{"compound": "CoLi2O2", "space_group": "P-3m1, trigonal", "method": "r²SCAN+U", "net magnetization [μB per atom]": 0.00}
{"compound": "NiFe3", "space_group": "Pm-3n, cubic", "system": "double counting: fixed, bands: pbesol, kelvin: 600", "method": "PBEsol+DMFT at 600 K with a fixed double counting, paramagnetic", "DMFT-calculated electronic gap of the paramagnet [eV]": 0.0, "DMFT long-time local moment along one axis in the paramagnetic state, maximum over sites [Bohr magnetons]": 1.97, "largest instantaneous local magnetic moment along one axis from DMFT [Bohr magnetons]": 2.46}
{"compound": "VCuNaF7", "space_group": "C2/c, monoclinic", "method": "r²SCAN+U", "mass density [g cm⁻³]": 3.17, "energy above the convex hull of competing phases [meV atom⁻¹]": 4}
{"compound": "MnF2", "space_group": "P-6m2, hexagonal", "method": "r²SCAN+U", "net magnetization [μB per atom]": 0.00}